According to r2SCAN, RuCo5 (Cmmm) has an electronic density of states near the Fermi level (within about 0.2 eV) of 0.752 states/eV per atom, a spin polarization near the Fermi level of -47.35 % and a largest on-site spin moment of 1.900 μB.
According to PBEsol, Mn4Ir2Co (R-3m) (on the lattice of Ti4Ir2Co) has an electronic density of states near the Fermi level (within about 0.2 eV) of 1.249 states/eV per atom, a spin polarization near the Fermi level of 52.20 % and a largest on-site spin moment of 3.501 μB.
According to WC, Co4Si (I4/m) (spins alternating (001) planes) has an electronic density of states near the Fermi level (within about 0.4 eV) of 1.529 states/eV per atom and a largest on-site spin moment of 0.005 μB.
According to HSE06, PdAu6In2 (C2/m) has a theoretical energy gap of 0.00 eV.
According to PBEsol+D3, Cd6S2Se3Te (Pm) (+1.6% uniaxial strain along [001]) has a m_e* of 0.06 m_0.
According to PBEsol, MnFe2Al (F-43m) (remark: not the ground state) has a V/N of 11.8 Å^3/atom.
At the PBEsol level, a sheet of ordered Sb2S0.5Se0.5Te2 (-1% uniaxial strain along a shortest lattice vector) shows a hole effective mass (harmonic mean over directions) of 0.293 m_0, a strain energy of 0.554 meV per atom and a uniaxial stress (tension positive) of -0.591 N/m.
At the PET-OMat-S (machine-learned potential) level, Ti2Co5NiAl4 (I4/mmm) shows a lowest ω_opt(Γ) (< 0 if imaginary) of 140.4 cm^-1.
At the vdW-DF2 level, WMoIrCu (Pmm2) (+1% uniaxial strain along [010]) shows an electronic density of states near the Fermi level (within about 0.2 eV) of 0.679 states/eV per atom and a mean Fermi speed of 4.208 10⁵ m/s.
At the PBEsol level, ordered Cd0.8Zn0.2S (I-4m2) (-2.4% biaxial strain in the (001) plane) shows a theoretical minimum direct energy gap of 1.083 eV.
At the PBEsol level, Zr3Co2Ga3 (P-62m) shows an electronic density of states near the Fermi level (within about 0.2 eV) of 0.570 states/eV per atom.
At the r2SCAN level, BaSrBi4O12 (C2/m) (+1.6% biaxial strain in the (001) plane, other dimensions held) (remark: doubtful) shows a hole effective mass (harmonic mean over directions) of 4.329 m_0.
According to r2SCAN, CaRhF6 (R-3) has an E_form of -2.68 eV/atom.
At the DD-r2SCANH level, C8H8BrNO2 (P21) (+6.75% shear strain between [100] and [010]) shows a theoretical minimum direct energy gap of 5.082 eV.
According to HSE12, MnPd8 (I4/mmm) (-1% biaxial strain in the (110) plane) has a net spin moment of 0.81 Bohr magnetons per atom.
At the PBEsol level, Sn6In6P2N (C2/m) shows a V/N of 23.9 Å^3/atom.
At the r2SCAN level, Ti2MnPt2CuMg2 (P-4m2) (remark: without LO-TO splitting) shows an ω_max(Γ) of 354 cm^-1.
According to PBEsol, Ti6Fe2Co3Ir (I4mm) (-4.5% biaxial strain in the (110) plane, other dimensions held) has a mean nearest-neighbour (NN) spacing of 2.473 angstrom, a smallest first-neighbour distance of iridium of 2.528 angstrom and a maximum first-shell Ir–neighbour separation r_max of 2.538 angstrom.
According to PBEsol, CsMg3CdSb3 (Pmm2) has a compression modulus of 24 GPa.
At the DD-RSH-CAM level, SrPb2Se3 (Immm) shows a theoretical energy gap of 1.85 eV.
According to PBEsol, Ba3Cd2P4 (C2/m) has a crystallographic density D_x of 5.593 g/cm³, a mean nearest-neighbour (NN) spacing of 2.731 angstrom, an a-axis length of 12.31 angstrom, a unit-cell parameter b of 4.395 angstrom, a c lattice constant of 8.951 angstrom and an angle β between the conventional lattice vectors a and c of 111.1 deg.
At the r2SCAN level, Co4PdNi (P-6m2) shows an electronic density of states near the Fermi level (within about 0.2 eV) of 0.593 states/eV per atom, a spin polarization near the Fermi level of -54.57 %, a G_VRH of 99.76 GPa, an aggregate Young's modulus Y (VRH) of 258.7 GPa, an elastic constant C11 of 363.9 GPa and an elastic constant C12 of 155.4 GPa.
According to HSE06, CoNiPt2 (P-6m2) has an E_form of -0.27 eV/atom.
At the r2SCAN level, MoWCoNi2Si4 (C2) (C2 order with 100% unlike pairs) shows a V/N of 13.9 Å^3/atom.